Computed values

Within DFT (PBEsol), orthorhombic AgAl₄Cu₂ (space group Cmmm) is found to have a density of states within about 0.2 eV of the Fermi level of 0.305 states/eV per atom.